Computed values

| formula | symmetry | system | theory | result |
|---|---|---|---|---|
| C12H4F4Cl2Se2 | P-1, #2 | uniaxial strain ∥ [010]: -1% | HSE06+D3 | maximum distance from C to its first-shell neighbors 1.392 Å; average lateral strain 0.485 % |
| C6H16O4P2 | P-1 | at 4 GPa | HSE06+D3 | maximum distance from C to its first-shell neighbors 1.095 Å; (V − V_0)/V_0 -15.06 % |
| carbon dioxide-III | Cmce, #64 | pressurized to 2 GPa | HSE06+D3 | maximum distance from C to its first-shell neighbors 1.161 Å |
| Si2CO6 | C2, #5 | (001) in-plane biaxial strain of +0.5% | PBEsol | maximum distance from C to its first-shell neighbors 1.390 Å; out-of-plane strain ε_⊥ for the (001) orientation -0.282 % |
| iodotrifluoromethane | Cmc2_1, #36 | (010) in-plane biaxial strain of -1.5% | HSE06+D3 | maximum distance from C to its first-shell neighbors 1.335 Å; out-of-plane strain ε_⊥ for the (010) orientation 0.238 % |
| ethanenitrile | P2_1/c, #14 | pressurized to 3 GPa | r2SCAN+D3(BJ) | maximum distance from C to its first-shell neighbors 1.154 Å; (V − V_0)/V_0 -14.78 % |
| C5H4N2O3Se2 | P-1, #2 | pressurized to 1.5 GPa | HSE06+D3 | maximum distance from C to its first-shell neighbors 1.497 Å; (V − V_0)/V_0 -8.732 % |
| C19H14F6N2 | P-1 | at 1.5 GPa | HSE06+D3 | maximum distance from C to its first-shell neighbors 1.505 Å; (V − V_0)/V_0 -9.629 % |
| HfNb6C2N5 | Imm2 | - | r2SCAN | maximum distance from C to its first-shell neighbors 2.238 Å |
| C10H6F6N2O2 | P-1, #2 | - | r2SCAN+D3(BJ) | maximum distance from C to its first-shell neighbors 1.411 Å |
| HfTi3C2N2 | Pmmm, #47 | (001) in-plane biaxial strain of +1% | r2SCAN | maximum distance from C to its first-shell neighbors 2.239 Å; out-of-plane strain ε_⊥ for the (001) orientation -0.536 % |
| C32H30O8S2 | P-1, #2 | pressurized to 1 GPa | rVV10 | maximum distance from C to its first-shell neighbors 1.496 Å; (V − V_0)/V_0 -5.683 % |
| C6H9N3S2 | P21 | -1.5% biaxial strain in the (001) plane | rVV10 | maximum distance from C to its first-shell neighbors 1.687 Å; out-of-plane strain ε_⊥ for the (001) orientation 0.061 % |
| UVC2 | Pnma, #62 | uniaxial strain ∥ [001]: +2.25% | r2SCAN | maximum distance from C to its first-shell neighbors 2.447 Å; average lateral strain -0.654 % |
| C4H8N10O8 | P-1, #2 | - | r2SCAN+D3(BJ) | maximum distance from C to its first-shell neighbors 1.445 Å |
| monoclinic benzene (C6H6) | - | pressurized to 4 GPa | HSE06+D3 | maximum distance from C to its first-shell neighbors 1.081 Å; (V − V_0)/V_0 -20.24 % |
| LuScMn4C4 | F222, #22 | (001) in-plane biaxial strain of +1.2% | r2SCAN | maximum distance from C to its first-shell neighbors 2.017 Å; out-of-plane strain ε_⊥ for the (001) orientation -1.242 % |
| perfluoronaphthalene (C10F8) | - | uniaxial strain ∥ [010]: +1.6% | rVV10 | maximum distance from C to its first-shell neighbors 1.446 Å; average lateral strain -0.741 % |
| C18H12F4 | P-1 | - | HSE06+D3 | maximum distance from C to its first-shell neighbors 1.449 Å |
| W2Si3C5 | Imm2, #44 | uniaxial strain ∥ [010]: -1.5% | r2SCAN | maximum distance from C to its first-shell neighbors 2.164 Å; average lateral strain 0.425 % |
| tetrabromomethane phase II | - | pressurized to 6 GPa | r2SCAN+D3(BJ) | maximum distance from C to its first-shell neighbors 1.940 Å; (V − V_0)/V_0 -24.68 % |
| C18H12P4 | P-1, #2 | pressurized to 3 GPa | HSE06+D3 | maximum distance from C to its first-shell neighbors 1.435 Å; (V − V_0)/V_0 -19.82 % |
| C4Se6 | P2_1/c, #14 | pressurized to 4 GPa | rVV10 | maximum distance from C to its first-shell neighbors 1.896 Å; (V − V_0)/V_0 -13.78 % |
| Zr2Mo2CN3 | Imm2, #44 | uniaxial strain ∥ [010]: -0.5% | r2SCAN | maximum distance from C to its first-shell neighbors 2.342 Å; average lateral strain 0.151 % |
| Hf3NbCN2 | Imm2 | +0.5% uniaxial strain along [001] | r2SCAN | maximum distance from C to its first-shell neighbors 2.300 Å; average lateral strain -0.113 % |
| C10H12O8 | P-1 | at 4.5 GPa | r2SCAN+D3(BJ) | maximum distance from C to its first-shell neighbors 1.484 Å; (V − V_0)/V_0 -16.44 % |
| C3H5N3O8 | Cmc2_1, #36 | (001) in-plane biaxial strain of -0.5% | r2SCAN+D3(BJ) | maximum distance from C to its first-shell neighbors 1.087 Å; out-of-plane strain ε_⊥ for the (001) orientation 0.305 % |
| C7H5NO5 | P-1 | -1.6% biaxial strain in the (100) plane | HSE06+D3 | maximum distance from C to its first-shell neighbors 1.463 Å; out-of-plane strain ε_⊥ for the (100) orientation 2.245 % |
| C14H8S6 | P2_1/c, #14 | pressurized to 4 GPa | r2SCAN+D3(BJ) | maximum distance from C to its first-shell neighbors 1.430 Å; (V − V_0)/V_0 -15.63 % |
| C16H8Br8GaS4Se8 | C2/c, #15 | uniaxial strain ∥ [001]: -1% | r2SCAN+D3(BJ) | maximum distance from C to its first-shell neighbors 1.358 Å |
| HfZr5C3N3 | Cm, #8 | (001) in-plane biaxial strain of -3.6% | r2SCAN | maximum distance from C to its first-shell neighbors 2.388 Å; out-of-plane strain ε_⊥ for the (001) orientation 2.595 % |
| TaW3C2N2 | Cm | +0.8% uniaxial strain along [001] | r2SCAN | maximum distance from C to its first-shell neighbors 2.229 Å; average lateral strain -0.187 % |